Relaxed structures from a DFT study of C on As's site at the B core of the 30° Shockley partial in BAs (F-43m)

They can include metastable forms and reference structures, such as a clean host or a free molecule. Learned potentials proposed many of the starting structures, and made any amorphous part.

The defect in the dipole's cell (As287B288C), relaxed in r2SCAN:
576
Lattice="18.0959 -16.6167 0.8433 17.1672 16.6167 -0.6945 0 0 13.5337" pbc="T T T"
As 10.552 7.953 -0.266
B 12.528 8.635 -0.169
B 24.257 8.633 -0.211
B 14.584 3.103 -0.056
As 14.53 5.175 -0.114
As 20.408 5.153 -0.083
B 16.487 5.86 -0.092
B 22.339 5.869 -0.136
As 16.466 7.934 -0.106
As 22.317 7.931 -0.148
B 18.422 8.619 -0.102
As 12.543 10.72 -0.148
As 18.425 10.692 -0.079
B 14.521 11.396 -0.087
B 20.376 11.38 -0.098
As 18.524 2.403 -0.012
B 20.465 3.071 -0.021
As 14.567 13.473 -0.017
As 20.401 13.453 -0.042
B 16.542 14.165 0.006
As 16.694 -0.353 0.103
As 22.565 -0.342 0.124
B 12.805 0.332 0.078
B 18.642 0.336 0.095
B 22.665 -2.404 0.221
As 10.909 -0.385 0.153
B 10.941 -2.471 0.257
As 24.7 -5.824 0.392
B 9.051 -5.303 0.402
As 9.053 -3.282 0.397
As 26.681 -3.013 0.423
As 7.089 -5.939 0.498
B 26.679 -5.123 0.472
B 5.174 -2.474 0.607
As 5.225 -0.371 0.741
B 28.698 -2.377 0.773
B 3.341 0.353 0.827
As 34.765 -0.356 0.973
B 32.845 0.351 1.023
As 3.544 2.438 1.008
B 5.55 3.116 1.083
As 28.813 -0.298 1.161
As 5.593 5.196 1.158
B 29.099 3.176 1.3
As 29.131 5.227 1.327
B 7.579 5.862 1.32
B 25.248 5.905 1.445
B 9.564 8.666 1.39
As 9.649 2.367 1.5
As 27.161 2.511 1.493
As 11.565 5.172 1.495
As 23.319 5.185 1.541
As 13.517 7.944 1.539
As 25.238 7.954 1.452
B 11.61 3.092 1.565
B 23.356 3.122 1.593
As 17.474 5.169 1.609
B 13.531 5.865 1.558
B 19.422 5.857 1.599
As 19.397 7.926 1.585
B 15.483 8.627 1.581
B 21.343 8.617 1.555
As 15.493 10.704 1.606
As 21.341 10.681 1.574
B 17.457 11.39 1.623
As 8.095 -0.562 1.747
As 15.582 2.41 1.663
As 21.462 2.356 1.689
B 17.529 3.097 1.663
As 17.496 13.466 1.686
B 19.454 14.161 1.676
B 17.745 -13.473 1.847
As 13.754 -0.361 1.804
As 19.672 -0.354 1.808
As 25.318 -0.3 1.78
B 9.906 0.314 1.81
B 15.687 0.338 1.773
As 15.785 -14.173 1.858
As 17.796 -11.398 1.909
B 19.759 -10.706 1.926
B 15.865 -7.944 1.948
As 15.853 -5.875 1.936
B 17.799 -5.179 1.924
As 17.756 -3.11 1.873
B 13.841 -2.433 1.887
B 19.694 -2.418 1.876
B 13.908 -10.702 1.961
As 13.918 -8.638 1.979
As 19.781 -8.628 1.952
B 21.744 -7.936 1.995
As 21.74 -5.852 1.978
B 11.945 -5.212 1.992
As 11.915 -3.143 1.951
As 23.64 -3.019 1.99
B 25.609 -2.352 2.014
B 21.695 0.228 2.016
As 25.691 -8.651 2.141
B 10.021 -7.984 2.079
As 10.015 -5.933 2.086
B 23.685 -5.123 2.055
B 8.069 -2.569 2.079
As 27.673 -5.849 2.208
B 6.117 -5.256 2.213
As 6.128 -3.202 2.25
B 27.096 0.566 2.195
B 29.66 -5.193 2.375
B 6.346 0.319 2.41
As 29.698 -3.112 2.451
B 31.701 -2.442 2.525
As 2.381 -0.36 2.501
B 0.461 0.35 2.55
As 31.878 -0.355 2.697
B 29.991 0.346 2.782
As 6.554 2.389 2.768
As 30.067 2.449 2.933
B 28.155 5.908 3.038
B 8.577 3.032 3.094
B 26.174 3.253 3.146
As 8.577 5.143 3.057
As 26.191 5.266 3.135
As 10.552 7.955 3.117
B 10.554 5.855 3.151
B 22.344 5.869 3.243
As 22.321 7.932 3.234
B 12.527 8.637 3.216
B 24.265 8.624 3.171
As 12.54 10.724 3.238
As 12.623 2.402 3.306
As 24.281 2.395 3.28
B 14.578 3.1 3.329
B 20.465 3.103 3.335
As 14.527 5.174 3.27
As 20.406 5.169 3.287
B 16.485 5.86 3.291
As 16.465 7.934 3.277
B 18.422 8.62 3.281
As 18.428 10.694 3.304
B 14.518 11.398 3.3
B 20.382 11.383 3.284
As 20.415 13.457 3.338
B 24.056 0.221 3.391
B 18.622 0.329 3.447
As 18.527 2.405 3.362
As 14.56 13.475 3.372
B 16.535 14.166 3.395
As 18.699 -14.175 3.527
As 16.689 -0.352 3.468
C 22.487 -0.335 3.455
B 12.746 0.332 3.483
B 14.839 -13.466 3.576
B 20.675 -13.474 3.55
As 14.877 -11.395 3.632
As 20.732 -11.399 3.618
B 16.829 -10.702 3.611
As 16.847 -8.626 3.635
B 18.804 -7.928 3.638
As 18.801 -5.847 3.625
B 14.869 -5.191 3.627
B 20.764 -5.135 3.645
As 14.829 -3.121 3.581
As 20.727 -3.039 3.581
B 10.927 -2.459 3.644
B 16.764 -2.424 3.553
B 22.606 -2.053 3.559
As 10.812 -0.392 3.558
B 22.708 -10.716 3.68
As 10.998 -8.66 3.746
As 22.732 -8.63 3.701
B 12.94 -7.956 3.682
As 12.93 -5.892 3.672
B 24.703 -7.938 3.796
As 24.705 -5.836 3.761
B 9.027 -5.239 3.791
As 9.015 -3.171 3.789
As 26.69 -3.026 3.8
As 7.088 -5.935 3.882
B 26.684 -5.13 3.852
B 5.204 -2.478 3.987
B 27.157 0.551 4.008
B 28.722 -2.395 4.136
As 5.34 -0.39 4.099
B 3.411 0.344 4.181
As 34.741 -0.355 4.378
As 28.939 -0.32 4.421
B 32.815 0.351 4.43
As 3.557 2.431 4.383
B 5.556 3.109 4.455
As 5.598 5.193 4.535
B 29.117 3.184 4.648
As 27.193 2.501 4.723
As 29.137 5.231 4.698
B 7.581 5.861 4.701
B 21.681 0.228 4.845
B 9.564 8.666 4.775
As 9.623 2.357 4.89
As 11.559 5.166 4.88
As 23.318 5.187 4.93
B 13.528 5.86 4.941
B 25.246 5.909 4.856
As 13.516 7.941 4.922
As 25.237 7.957 4.853
B 21.342 8.615 4.938
As 25.434 -0.295 4.973
As 15.585 2.41 5.041
As 21.46 2.356 4.991
B 11.597 3.082 4.95
B 17.53 3.097 5.037
B 23.352 3.125 4.965
As 17.475 5.169 4.99
B 19.423 5.855 4.977
As 19.397 7.925 4.968
B 15.483 8.624 4.964
As 15.495 10.701 4.988
As 21.337 10.678 4.959
B 17.459 11.388 5.005
As 19.662 -0.352 5.116
B 15.697 0.338 5.139
As 17.501 13.464 5.065
B 19.461 14.161 5.054
As 15.778 -14.173 5.248
B 17.74 -13.472 5.235
B 19.695 -2.416 5.247
As 13.771 -0.36 5.169
B 9.799 0.302 5.249
As 17.794 -11.398 5.294
B 13.911 -10.698 5.339
B 19.757 -10.704 5.31
As 19.781 -8.625 5.334
B 15.865 -7.942 5.331
As 15.853 -5.874 5.319
B 17.799 -5.179 5.307
As 11.919 -3.144 5.327
As 17.757 -3.11 5.257
As 23.661 -3.015 5.304
B 13.844 -2.433 5.265
As 13.919 -8.636 5.361
B 21.746 -7.932 5.374
As 10.017 -5.935 5.449
As 21.745 -5.846 5.352
B 11.947 -5.212 5.369
B 23.697 -5.123 5.399
B 25.637 -2.338 5.391
As 25.692 -8.652 5.521
B 10.021 -7.984 5.451
B 8.043 -2.562 5.547
As 27.671 -5.848 5.593
B 6.112 -5.261 5.601
As 6.114 -3.211 5.649
B 29.655 -5.187 5.764
As 29.688 -3.101 5.845
B 31.685 -2.435 5.915
As 8.035 -0.558 5.912
As 2.411 -0.36 5.861
B 6.232 0.336 5.851
B 0.491 0.351 5.913
As 31.793 -0.342 6.107
B 29.838 0.379 6.197
As 6.528 2.4 6.162
As 30.022 2.462 6.32
As 8.572 5.145 6.443
B 28.17 5.906 6.419
B 8.567 3.037 6.482
B 26.262 3.112 6.514
As 26.237 5.195 6.51
B 10.553 5.854 6.535
As 10.552 7.952 6.5
As 24.343 2.431 6.647
B 22.339 5.867 6.624
As 22.317 7.93 6.617
B 12.528 8.635 6.598
B 24.257 8.633 6.554
As 12.544 10.72 6.618
As 22.564 -0.347 6.746
B 24.508 0.368 6.732
As 12.633 2.403 6.685
As 18.524 2.402 6.738
B 14.584 3.102 6.709
B 20.468 3.064 6.691
As 20.41 5.149 6.658
As 14.53 5.175 6.652
B 16.487 5.86 6.673
As 16.466 7.933 6.66
B 18.422 8.618 6.664
As 18.425 10.692 6.689
B 14.521 11.396 6.68
B 20.376 11.38 6.669
As 14.568 13.473 6.748
As 20.4 13.453 6.725
As 16.694 -0.353 6.841
B 12.804 0.332 6.845
B 18.642 0.335 6.805
B 16.543 14.166 6.772
As 18.709 -14.174 6.905
B 20.683 -13.476 6.927
B 16.764 -2.424 6.934
As 10.909 -0.385 6.921
B 14.817 -13.473 6.962
As 14.868 -11.4 7.015
As 20.735 -11.4 6.998
B 16.823 -10.708 6.995
As 16.841 -8.634 7.018
B 18.797 -7.942 7.021
As 18.789 -5.867 7.006
B 14.867 -5.189 7.01
B 20.745 -5.174 7.026
As 14.827 -3.118 6.964
As 20.709 -3.1 6.961
B 10.941 -2.471 7.024
B 22.668 -2.402 6.986
B 22.711 -10.719 7.06
As 10.997 -8.653 7.129
As 22.733 -8.631 7.081
B 12.94 -7.954 7.065
As 12.927 -5.889 7.056
As 24.705 -5.83 7.136
B 24.703 -7.935 7.175
B 9.051 -5.303 7.168
B 26.682 -5.124 7.238
As 9.053 -3.282 7.164
As 26.686 -3.013 7.186
As 7.089 -5.939 7.264
B 5.174 -2.474 7.374
B 28.705 -2.376 7.541
As 5.225 -0.371 7.508
B 3.34 0.354 7.593
As 34.768 -0.355 7.736
B 32.849 0.352 7.784
As 3.543 2.438 7.775
B 5.549 3.116 7.849
As 28.849 -0.297 7.926
As 5.593 5.196 7.923
B 29.11 3.182 8.064
As 29.136 5.232 8.092
B 7.578 5.862 8.085
B 25.251 5.909 8.211
As 25.238 7.957 8.217
B 9.565 8.664 8.157
As 9.65 2.368 8.267
As 27.176 2.519 8.255
B 11.611 3.092 8.332
B 23.363 3.119 8.346
As 11.565 5.171 8.262
As 23.322 5.186 8.305
B 13.532 5.864 8.325
As 13.517 7.943 8.306
As 19.4 7.919 8.348
B 15.484 8.626 8.348
B 21.344 8.615 8.321
As 21.341 10.679 8.341
As 15.585 2.409 8.426
As 21.441 2.407 8.403
B 17.532 3.095 8.421
As 17.477 5.166 8.373
B 19.427 5.845 8.356
As 15.493 10.703 8.374
B 17.457 11.389 8.391
B 19.454 14.161 8.443
As 8.095 -0.562 8.516
As 19.614 -0.35 8.519
As 25.396 -0.296 8.512
B 15.699 0.338 8.53
B 21.544 0.339 8.46
As 17.496 13.465 8.454
As 15.787 -14.173 8.623
B 17.745 -13.473 8.612
As 17.759 -3.112 8.638
B 19.705 -2.421 8.632
As 13.762 -0.361 8.568
B 9.907 0.315 8.579
As 17.795 -11.4 8.675
B 13.912 -10.699 8.727
B 19.758 -10.709 8.692
As 13.919 -8.636 8.745
As 19.779 -8.633 8.717
B 15.866 -7.944 8.714
As 15.853 -5.875 8.701
As 21.739 -5.865 8.739
B 17.8 -5.183 8.689
As 11.916 -3.142 8.717
As 23.668 -3.089 8.728
B 13.843 -2.433 8.653
B 10.022 -7.982 8.845
B 21.743 -7.944 8.759
B 11.947 -5.211 8.758
B 23.702 -5.166 8.803
B 8.069 -2.569 8.846
B 25.621 -2.357 8.788
As 25.692 -8.651 8.904
As 10.016 -5.932 8.852
B 27.163 0.567 8.942
As 27.676 -5.852 8.973
B 6.117 -5.256 8.98
As 6.128 -3.202 9.017
B 29.663 -5.194 9.142
As 29.705 -3.113 9.217
B 6.345 0.319 9.178
B 31.707 -2.442 9.292
As 2.38 -0.36 9.268
B 0.46 0.35 9.317
As 31.9 -0.356 9.463
B 30.022 0.348 9.546
As 6.553 2.389 9.535
As 30.077 2.451 9.698
As 8.576 5.146 9.825
B 28.167 5.919 9.805
B 8.577 3.033 9.861
B 26.206 3.282 9.908
As 26.206 5.286 9.9
B 10.554 5.855 9.918
As 10.552 7.954 9.884
B 24.265 8.624 9.938
As 24.325 2.452 10.045
As 14.53 5.172 10.037
B 22.346 5.866 10.01
As 16.467 7.931 10.043
As 22.321 7.93 10.001
B 12.527 8.637 9.983
B 18.424 8.613 10.047
As 12.541 10.723 10.006
As 12.626 2.401 10.073
As 18.523 2.407 10.129
B 14.583 3.098 10.096
B 20.46 3.094 10.101
As 20.408 5.164 10.054
B 16.488 5.857 10.057
As 18.429 10.69 10.07
B 14.518 11.398 10.068
B 20.382 11.382 10.051
As 14.562 13.475 10.141
As 20.415 13.457 10.105
As 16.694 -0.352 10.235
As 22.482 -0.341 10.226
B 12.754 0.332 10.249
B 18.629 0.337 10.212
B 24.366 0.363 10.156
B 16.536 14.166 10.163
As 18.698 -14.175 10.294
B 14.844 -13.466 10.343
B 20.675 -13.475 10.317
As 14.832 -3.12 10.347
B 16.769 -2.424 10.32
As 10.817 -0.392 10.324
As 14.878 -11.396 10.398
As 20.731 -11.401 10.385
B 16.828 -10.706 10.378
B 22.708 -10.719 10.447
As 16.842 -8.634 10.401
B 12.944 -7.951 10.449
B 18.796 -7.944 10.405
As 12.932 -5.889 10.439
As 18.786 -5.871 10.392
B 14.871 -5.189 10.394
B 20.741 -5.182 10.412
As 20.699 -3.11 10.354
B 10.928 -2.458 10.411
B 22.648 -2.408 10.376
As 11.003 -8.652 10.513
As 22.732 -8.634 10.468
As 24.712 -5.85 10.529
B 24.706 -7.946 10.564
As 7.088 -5.935 10.649
B 9.027 -5.239 10.558
B 26.688 -5.136 10.619
As 9.015 -3.171 10.556
As 26.701 -3.031 10.564
B 5.204 -2.478 10.754
B 27.224 0.561 10.767
B 28.733 -2.394 10.902
As 5.339 -0.39 10.866
B 3.41 0.344 10.949
As 34.744 -0.356 11.148
As 28.982 -0.321 11.185
B 32.82 0.351 11.201
As 3.557 2.432 11.15
B 5.556 3.109 11.222
As 5.597 5.193 11.303
B 29.129 3.19 11.416
As 27.209 2.51 11.488
As 29.142 5.235 11.466
B 7.58 5.862 11.471
B 9.564 8.666 11.543
As 11.56 5.166 11.647
B 25.249 5.911 11.624
As 25.238 7.958 11.621
As 9.623 2.358 11.656
B 11.599 3.082 11.717
B 23.357 3.122 11.744
As 23.319 5.189 11.7
B 13.529 5.86 11.708
As 13.516 7.94 11.689
As 19.399 7.919 11.737
B 15.484 8.623 11.731
B 21.342 8.614 11.705
As 21.337 10.677 11.726
As 25.524 -0.282 11.781
As 15.589 2.409 11.811
As 21.435 2.409 11.812
B 17.534 3.096 11.812
As 17.477 5.167 11.76
B 19.426 5.847 11.752
As 15.495 10.7 11.755
B 17.459 11.387 11.772
As 17.501 13.463 11.833
B 19.461 14.161 11.821
As 13.779 -0.36 11.939
As 19.602 -0.35 11.939
B 15.71 0.338 11.915
B 21.524 0.341 11.937
As 15.78 -14.174 12.016
B 17.741 -13.473 12.003
As 17.756 -3.112 12.027
B 13.846 -2.433 12.032
B 19.701 -2.422 12.027
B 9.8 0.302 12.014
As 17.793 -11.399 12.061
B 13.915 -10.696 12.107
B 19.757 -10.707 12.078
As 13.921 -8.634 12.129
As 19.779 -8.631 12.102
B 15.866 -7.943 12.098
B 21.744 -7.941 12.144
As 15.852 -5.875 12.087
As 21.742 -5.86 12.125
B 11.949 -5.212 12.136
B 17.798 -5.183 12.075
As 11.92 -3.143 12.094
As 23.68 -3.076 12.108
B 10.023 -7.983 12.219
As 10.017 -5.934 12.217
B 23.707 -5.158 12.184
B 25.646 -2.346 12.151
As 25.691 -8.65 12.293
B 8.043 -2.563 12.313
As 27.67 -5.849 12.363
B 6.112 -5.262 12.368
As 6.114 -3.211 12.416
B 29.654 -5.187 12.532
As 29.689 -3.102 12.614
As 2.411 -0.361 12.63
B 6.232 0.336 12.618
B 31.686 -2.435 12.684
As 8.035 -0.558 12.677
B 0.491 0.351 12.684
As 31.795 -0.343 12.881
As 6.528 2.4 12.929
B 29.839 0.378 12.973
As 30.022 2.461 13.091
B 8.567 3.037 13.249
As 8.572 5.145 13.211
B 28.17 5.905 13.187
B 26.262 3.11 13.281
As 26.237 5.194 13.278
B 10.553 5.854 13.302
As 24.342 2.43 13.427
B 24.508 0.367 13.508
As 12.633 2.403 13.452
As 18.709 -14.174 13.674
B 14.818 -13.473 13.732
B 20.683 -13.476 13.696
As 14.826 -3.119 13.732
As 20.706 -3.101 13.741
B 16.763 -2.424 13.707
As 14.868 -11.4 13.784
As 20.735 -11.4 13.766
B 16.823 -10.708 13.763
B 22.711 -10.719 13.829
As 16.841 -8.635 13.786
B 12.94 -7.955 13.833
B 18.796 -7.942 13.789
As 12.927 -5.89 13.824
As 18.788 -5.868 13.776
B 14.867 -5.189 13.779
B 20.744 -5.174 13.796
As 10.997 -8.654 13.897
As 22.732 -8.63 13.853
B 24.701 -7.932 13.953
